First-principles data

At the r2SCAN+rVV10 level, Ta substituting for Pb in α-PbO (P4/nmm) (1 in 16) shows a cell length a of 3.990 angstrom, a unit-cell parameter c of 4.830 angstrom, a mean dopant–neighbour distance over the 4 closest atoms of 1.948 angstrom and a lattice volume change on a per-atom basis of -3.080 %.